When AgTiF6 (P-1) is calculated with r2SCAN, the specific heat cv at 298 K is 0.621 J g⁻¹ K⁻¹.